DFT results

3R-tungsten disulfide (space group R3m) was studied in MACE-MPA-0+D3(BJ) (machine-learned potential), where its bulk modulus B equals 60 GPa. Experiment gives WS2 (P63/mmc) a bulk modulus of 61 GPa.